DFT results

HSE06 + spin-orbit coupling predicts that CB electrons in SbSeTe (space group No. 12) has a (S²σ/τ)_max at room temperature subject to abs(S) ≥ 100 μV/K of 4.1 ×10¹⁰ W/(m K² s) and a (S²σ/τ)_max at T = 600 K subject to abs(S) ≥ 100 μV/K of 35 ×10¹⁰ W/(m K² s).
HSE06 + spin-orbit coupling predicts that CB electrons in AlF$_{5}$K$_{2}$ (space group No. 123) has a Seebeck coefficient α for a doping density of 1e+18/cm³ at 900 K of -580 μV K⁻¹, a Seebeck coefficient α for a doping density of 1e+19/cm³ at 900 K of -382 μV K⁻¹ and a Seebeck coefficient α for a doping density of 1e+20/cm³ at 900 K of -194 μV K⁻¹.
DFT-HSE06 predicts that Mo$_{2}$O$_{9}$SbY (space group No. 15) has a high-frequency dielectric constant of 3.58, an index of refraction (n) of 1.89, a birefringence of 0.056, a R (below E$_{g}$) of 0.095 and an electronic polarizability of 22.4 Å³ per formula unit.
r2SCAN and r2SCAN+rVV10 predicts that K2TeI6 (space group P21/c) has a wavenumber of the highest-lying longitudinal polar phonon of 177 cm-1.
r2SCAN + spin-orbit coupling predicts that CB electrons in CuIrS$_{4}$Si (space group No. 74) has a Seebeck coefficient α for a doping density of 1e+18/cm³ at room temperature of -400 μV K⁻¹, a Seebeck coefficient α for a doping density of 1e+19/cm³ at room temperature of -211 μV K⁻¹, a Seebeck coefficient α for a doping density of 1e+20/cm³ at room temperature of -77 μV K⁻¹ and a Seebeck coefficient α for a doping density of 1e+21/cm³ at room temperature of -57 μV K⁻¹.
r2SCAN+U predicts that Co$_{3}$Fe$_{4}$O$_{24}$P$_{6}$ (space group No. 2) has a calculated minimum direct energy gap of 1.95 eV.
r2SCAN+rVV10 and r2SCAN predicts that Au$_{2}$BaGeS$_{2}$Se$_{2}$ (space group No. 5) has an elastic stiffness constant C$_{46}$ of -5.6 GPa.
DFT-r2SCAN predicts that half-Heusler BiHoNi has a wavenumber of the highest-lying longitudinal polar phonon of 179 cm-1.
DFT-HSE06 predicts that the 3d5/2 core orbital of lanthanum in cubic La$_{2}$O$_{3}$ has a binding energy relative to the valence band maximum of 826.62 eV.
r2SCAN+U predicts that LiNiPO4 (space group Cmcm) has an average frequency weighted by the Li partial VDOS of 377 cm-1, an average frequency weighted by the Ni partial VDOS of 215 cm-1, an average frequency weighted by the P partial VDOS of 647 cm-1 and an average frequency weighted by the O partial VDOS of 524 cm-1.
DFT-HSE06 gives Al$_{3}$B$_{4}$O$_{12}$Sr (space group No. 155) a high-frequency dielectric constant of 25.2, an index of refraction (n) of 5.02, a birefringence of 4.192, a R (below E$_{g}$) of 0.446 and an electronic polarizability of 39.8 Å³ per formula unit.
r2SCAN+rVV10 predicts that Mn$_{2}$S$_{6}$Ti (space group No. 164) (remark: has imaginary modes; without LO-TO splitting) has a highest optical phonon frequency at Γ of 405 cm-1.